DFT results

formula & symmetry & system & functional & result \\
\hline
GeSi5 & Pmma & -0.8% uniaxial strain along [010] & r2SCAN & largest Si–ligand distance in the first coordination shell 2.397 Å; mean transverse strain ε_trans 0.157 % \\
Ti4Si3Ge & Pmmm & +2% biaxial strain in the (010) plane & PBEsol & largest Si–ligand distance in the first coordination shell 2.850 Å; out-of-plane strain normal to (010) -2.675 % \\
WGeSi & Ibam & +1.2% uniaxial strain along [010] & r2SCAN & largest Si–ligand distance in the first coordination shell 2.750 Å; mean transverse strain ε_trans -0.153 % \\
Ni4Si3Ge & Pm & -2.25% biaxial strain in the (001) plane & PBE & largest Si–ligand distance in the first coordination shell 2.691 Å; out-of-plane strain normal to (001) 2.660 % \\
NiPt2IrSi4 & Pm & -0.75% biaxial strain in the (100) plane & PBE & largest Si–ligand distance in the first coordination shell 2.787 Å; out-of-plane strain normal to (100) 0.636 % \\
MoGeSi & Cmmm & -1.2% uniaxial strain along [001] & PBE & largest Si–ligand distance in the first coordination shell 2.748 Å; mean transverse strain ε_trans 0.177 % \\
SnGeSi2O8 & C2 & +1.6% uniaxial strain along [100] & r2SCAN & largest Si–ligand distance in the first coordination shell 1.627 Å \\
PdPt3GeSi3 & Pm & +1.6% biaxial strain in the (001) plane & PBE & largest Si–ligand distance in the first coordination shell 3.003 Å; out-of-plane strain normal to (001) -1.568 % \\